First-principles data

compound & system & theory & remark & result \\
\hline
a-InGaZnO4 (low density, 4.75 g/cc) & Ga atom (bonded to 4 O at 1.81 to 1.92 Å), defect-free, quenched sample 4 & HSE06 on r2SCAN geometries & such values missed their lab check; a learned potential made the glass & ⁷¹Ga quadrupole coupling C_Q (eQV_zz/h) 33.4 MHz \\
amorphous phase of In-Ga-Zn-O with 1:3:2 cation stoichiometry & Ga atom (bonded to 4 O; 3.17 Å from the defect) at an O vacancy holding one H (charge -1; as H on metal; the missing O was bonded to 2 In and 1 Ga; nearest metals Ga at 1.8 Å, In at 1.8 Å, In at 2.0 Å, Ga at 3.2 Å and Ga at 3.2 Å) & DFT-r2SCAN & such values missed their lab check; a learned potential made the glass; it may ionize in a larger cell; metals trap two of the electrons, and in HSE06 such forms are almost never as stable as charge +1 & ⁷¹Ga quadrupole coupling C_Q (eQV_zz/h) 25.7 MHz; asymmetry parameter of the nuclear quadrupole interaction 0.23 \\
amorphous In-Ga oxide (In:Ga = 1:2) & Ga atom (bonded to 4 O; 3.70 Å from the defect) at an O vacancy (charge 0; the missing O was bonded to 1 In and 2 Ga; nearest metals Ga at 1.6 Å, Ga at 1.8 Å, In at 2.2 Å, Ga at 3.2 Å and Ga at 3.5 Å) & LAK on r2SCAN geometries & such values missed their lab check; a learned potential made the glass & ⁷¹Ga quadrupole coupling C_Q (eQV_zz/h) -15.8 MHz \\
amorphous indium-gallium oxide (3:1 In:Ga) & Ga atom (bonded to 4 O at 1.79 to 1.89 Å), defect-free, quenched sample 3 & DFT-r2SCAN & such values missed their lab check; a learned potential made the glass & ⁷¹Ga quadrupole coupling C_Q (eQV_zz/h) 19.5 MHz; asymmetry parameter of the nuclear quadrupole interaction 0.88 \\
amorphous gallium-zinc oxide (2:1 Ga:Zn) & Ga atom (bonded to 5 O; to 4 O without the defect; 2.91 Å from the defect) at interstitial H (charge -1; as a hydroxyl; nearest metals Ga at 2.4 Å, Zn at 2.4 Å, Ga at 2.7 Å, Ga at 2.9 Å and Ga at 2.9 Å) & DFT-r2SCAN & such values missed their lab check; a learned potential made the glass; metals trap two of the electrons, and in HSE06 such forms are almost never as stable as charge +1; includes a lasting rearrangement of the glass & ⁷¹Ga quadrupole coupling C_Q (eQV_zz/h) 16.0 MHz; asymmetry parameter of the nuclear quadrupole interaction 0.57 \\
amorphous In-Ga-Zn oxide (In:Ga:Zn = 2:1:1) & Ga atom (bonded to 4 O at 1.84 to 1.86 Å), defect-free, quenched sample 3 & LAK on r2SCAN geometries & such values missed their lab check; a learned potential made the glass & ⁷¹Ga quadrupole coupling C_Q (eQV_zz/h) -10.1 MHz \\
amorphous In-Ga-Zn oxide (In:Ga:Zn = 4:1:1) & Ga atom (bonded to 5 O at 1.85 to 2.30 Å), defect-free, quenched sample 1 & HSE06 on r2SCAN geometries & such values missed their lab check; a learned potential made the glass; the sign means little, as η is near 1 & ⁷¹Ga quadrupole coupling C_Q (eQV_zz/h) -18.5 MHz \\
amorphous gallium-zinc oxide (1:1 Ga:Zn) & Ga atom (bonded to 4 O; 3.90 Å from the defect) at an O vacancy (charge +2; the missing O was bonded to 2 Ga and 1 Zn; nearest metals Zn at 2.7 Å, Ga at 2.7 Å, Ga at 3.1 Å, Zn at 3.7 Å and Ga at 3.8 Å) & LAK on r2SCAN geometries & such values missed their lab check; a learned potential made the glass & ⁷¹Ga quadrupole coupling C_Q (eQV_zz/h) 9.7 MHz \\